Simulation summary

Q: What does GGA-PBEsol give for tetragonal AsGeNi6 [P4/mmm]?
A: The incompressibility is 215 GPa.

Task: estimate the PET-MAD-S 1.6 (machine-learned potential) result for CuF3 [P6322].
Answer: min. optical phonon freq. at Γ (imag. as negative) 164.9 1/cm

Task: estimate the PET-OMat-S (machine-learned potential) result for orthorhombic ordered Zn0.2Cd0.8S0.4Se0.6 [Imm2].
Answer: ΔEf -0.64 eV per atom

Task: estimate the BLYP result for tetragonal LaOTi [P4/nmm] (remark: doubtful).
Answer: V/N 18.8 Å³/atom

Q: What does HISS give for YLaPdCu [F-43m]?
A: The min. optical phonon freq. at Γ (imag. as negative) is 50.22 1/cm.

Task: estimate the GGA-PBEsol result for rhombohedral Cu2InMg4 [R-3m].
Answer: ΔEf -0.02 eV per atom

Task: estimate the HSE result for tetragonal GaN2Zn [P-4m2].
Answer: calculated bandgap 0.00 eV

Task: estimate the PET-OMat-S (machine-learned potential) result for cubic MgPdTe [F-43m].
Answer: incompressibility 73 GPa

Task: estimate the PET-OMat-S (machine-learned potential) result for tetragonal PPt3Y [P4mm] (remark: without LO-TO splitting).
Answer: top zone-centre optical mode 437 1/cm

Task: estimate the r²SCAN-L result for monoclinic ordered Cs1.5Rb0.5AuP [Pm] ((001)-plane biaxial strain: -1.5%).
Answer: V/N 33.7 Å³/atom

Task: estimate the HSE12s result for trigonal ordered Na0.5Li0.5BeP [P-3m1].
Answer: calculated bandgap 2.23 eV

Task: estimate the r²SCAN result for Ba2Zn2Sb2O [P63/mmc].
Answer: electron effective mass 0.27 m_e